- zinc-blende GaAs in F-43m, C replacing As (CAs), charge state -1: r2SCAN + T-matrix (remark: not checked against measurements; the defect's scattering is probably a little low; a weak resonance can come from the cell's size) resonant phonon-scattering frequency 3.7 THz
- surface step CHCHCHCHCC* + O* → CCHCHCHCC* + OH* on the (111) face of molybdenum: RPBE//rev-vdW-DF2 (remark: not checked against measurements) reaction energy (each species adsorbed separately) -0.12 eV
- Si(001)-2×1 with all other surface sites capped by H, band of the wag of BH2 bonded to Ge and Si (mixed with the bend of SiH bonded to B and two Si; the higher in wavenumber of 2 such; one mode per cell) at the reacting site after the step BH3(g) → BH2* + H* (at the two atoms of one dimer (bare Si and bare Ge)), slab model with a cell area of 2.4 nm²: rev-vdW-DF2 (remark: the product may have lower forms) harmonic wavenumber 742 cm-1
- AlN(0001) fully covered by NH2 and NH3 in a 3:1 ratio, one per top Al site, reaction N-H* + MoO2(acac)2 → N-MoO(OH)(acac)2* (MoO2(acac)2 = bis(acetylacetonato)dioxomolybdenum), 1.00 nm² periodic slab model: rev-vdW-DF2//r2SCAN+rVV10 (remark: r2SCAN+rVV10 missed its lab check on barriers; a higher saddle may lie on the way; crowded by its periodic images; other bonds change too; the polar slab has an unscreened field) activation barrier (from the adsorbed state) 1.29 eV, transition-state energy (relative to the separated reactants) 0.40 eV
- orthorhombic Nb4V2Si5 in Ibam, r2SCAN cell and atomic positions, with b > a > c: r2SCAN ballistic conductance per area (across the (111) plane) 0.420 ×10¹⁵ S/m²
- 2D NbOCl2 (monolayer, NbOI2 prototype), at +1% biaxial strain, in a form with the cell's two metals shifted opposite ways, on the polar form's lattice: r2SCAN (remark: not checked against measurements) energy relative to the polar form 12.85 meV per 8-atom cell
- gaseous Pt(CO)2(OH2)⁻, doublet, in loosely held pieces, anion of: aquadicarbonylplatinum: ωB97X-D3(BJ) Hirshfeld charge on the Pt atom -0.20 e, Hirshfeld spin population on the Pt atom 0.14
- tetragonal W5Si3 in I4/mcm, off-center substitutional C at the W site, tungsten site at Wyckoff position 4b: r2SCAN (remark: not checked against measurements; may not be converged with the cell's size) formation energy relative to that of C's most stable site (extreme W-rich limit, where a native defect costs no energy) 1.12 eV, formation energy relative to that of C's most stable site (extreme Si-rich limit, where a native defect costs no energy) 0.00 eV, formation energy relative to that of C's most stable site (chemical potentials midway between their two extremes) 0.18 eV
- gas-phase reaction RhCl(CO)2 + H2O2 → Rh(OOH)(CO)2 + HCl: PW6B95-D3(BJ)//ωB97X-D3(BJ) (remark: the same calculation in ωB97M-V missed its lab check on transition metals' reaction enthalpies) reaction enthalpy at 298 K 16.7 kJ/mol
- tetragonal Al3Zr in I4/mmm, 0.2 at% Zr above stoichiometry, D0_23 (tI16) polymorph: RPBE + dilute-defect thermodynamics (remark: the same calculation in r2SCAN missed its lab check on diffusion in compounds) effective activation energy at 300 °C of diffusion by the Al vacancy, formation plus migration (along c) 2.11 eV
- Lu2CoGa8 in P4/mmm, r2SCAN structure: r2SCAN with spin–orbit coupling + Boltzmann transport with a constant mean free path (remark: the same calculation in r2SCAN missed its lab check; so anisotropic that a polycrystal's value can lie far from the mean) ordinary weak-field Hall coefficient at 295 K (negative if electron-like) (field along a) -2.27 ×10⁻¹⁰ m³/C, ordinary weak-field Hall coefficient at 295 K (negative if electron-like) (field along c) -3.38 ×10⁻¹⁰ m³/C, ordinary weak-field Hall coefficient at 295 K (negative if electron-like) (averaged over directions) -2.64 ×10⁻¹⁰ m³/C
- tetragonal Re2Al in I4/mmm, paired Re and Al vacancies: PBEsol + transition-state theory with r2SCAN vibrations (remark: the same calculation in r2SCAN missed its lab check on diffusion in compounds; a lower path may exist) log10 of the defect's own diffusion coefficient in cm²/s at 300 °C (along c) -40.3
- free-standing ML GaS containing a same-plane V_SV_S divacancy: rev-vdW-DF2 (remark: such values missed their lab check) transition level above valence band (0/-1) 1.59 eV, transition level below conduction band (0/-1) 0.83 eV, transition level relative to the vacuum level (0/-1) -4.85 eV, transition level above valence band (-1/-2) 2.48 eV, transition level below conduction band (-1/-2) -0.05 eV, transition level relative to the vacuum level (-1/-2) -3.97 eV
- amorphous In-Ga-Zn oxide (In:Ga:Zn = 1:1:4), In atom (with a share of the trapped electrons; neighbours O at 2.08, 2.15, 2.24, 2.41 and 2.48 Å; nearest metal Ga at 2.58 Å; 1.77 Å from the defect) at an O vacancy holding one H (charge -1; as H on metal; the missing O was bonded to 1 In and 3 Zn; nearest metals Ga at 1.5 Å, In at 1.8 Å, Zn at 2.5 Å, Zn at 2.6 Å and Zn at 3.3 Å): r2SCAN (remark: such values missed their lab check, which had only other elements; a learned potential made the glass; metals trap two of the electrons, and in HSE06 such forms are almost never as stable as charge +1) quadrupole coupling C_Q of ¹¹⁵In 335 MHz, field-gradient asymmetry η 0.84
- amorphous In-Ga-Zn oxide (In:Ga:Zn = 2:1:3), In atom (neighbours O at 2.11, 2.23, 2.24, 2.25 and 2.62 Å; H at 1.73 Å; nearest metal Ga at 3.12 Å; 1.73 Å from the defect) at interstitial H (charge -1; as H on metal; nearest metals In at 1.7 Å, Ga at 2.6 Å, Zn at 2.7 Å, Ga at 2.8 Å and Zn at 3.1 Å): r2SCAN (remark: not checked against measurements; a learned potential made the glass; usually not the lowest form at this charge; includes a lasting rearrangement of the glass; without the cell's charged background, about 0.2 eV higher per unit of positive charge; with the core hole its sign may differ) initial-state In 1s binding-energy shift (relative to its element's mean in the defect-free film) 0.06 eV, initial-state In 1s binding-energy shift (relative to the same atom without the defect) -0.25 eV
- ligand dissociation step Al(L)I* → AlI* + L* (L = N,N'-dimethylacetamidinate) on the Al/Rh-terminated RhAl(110) slab, Me-amd: N,N'-dimethylacetamidinate: rev-vdW-DF2 (remark: DFT didn't follow the whole path) Al-N distance in the transition state (breaking bond) 2.84 Å, magnitude of the transition state's imaginary frequency (rigid slab) 65 cm-1, net Bader charge on the adsorbate in the transition state 0.00 e, zero-point correction to the forward barrier 0.01 eV